Calculated properties

compound	space group	system	method	lowest optical phonon frequency at Γ (imaginary shown as negative) [cm-1]
HfZrO4	#12	in the HfTiO4 lattice	DFT-PBEsol	-104.6